First-principles data

Q: What does r2SCAN molecular dynamics give for the recoil ejection of SiF from the surface of hydrogen-terminated silicon (100)-(2×1) with singly capped dimer atoms and 6.8 × 10¹⁴ cm⁻² of fluorine in place of hydrogen (8.461 eV of recoil energy imparted along the outward normal to the entire SiF moiety, attached via 3 Si–Si bonds with its Si lying 1.51 Å beneath the topmost atom, 1.18 nm² simulation cell, 0 K, single run)?
A: The SiF height at 9.01 fs relative to its initial position is 0.52 Å, the SiF height at 18.86 fs relative to its initial position is 1.02 Å, the SiF height at 30.74 fs relative to its initial position is 1.52 Å, the SiF height at 45.5 fs relative to its initial position is 2.02 Å, the SiF height at 61.26 fs relative to its initial position is 2.51 Å and the SiF height at 81.16 fs relative to its initial position is 3.04 Å.

Q: What does r2SCAN molecular dynamics give for the recoil ejection of SiF from the surface of Si0.5Ge0.5(100)-(2×1), with one H on each dimer atom, then modified (H replaced by F: 3.3 per nm²) (recoil: 7.502 eV to whole SiF, direction: outward normal, Si-Ge bonds to surface: 3, depth of group's Si below highest atom: 1.52 Å, cell: 1.22 nm², temperature: 0 K, one trajectory)?
A: The SiF height at 10.3 fs relative to its initial position is 0.56 Å, the SiF height at 20.8 fs relative to its initial position is 1.05 Å, the SiF height at 32.8 fs relative to its initial position is 1.51 Å, the SiF height at 47.8 fs relative to its initial position is 2.00 Å, the SiF height at 65.8 fs relative to its initial position is 2.53 Å and the SiF height at 85.3 fs relative to its initial position is 3.02 Å.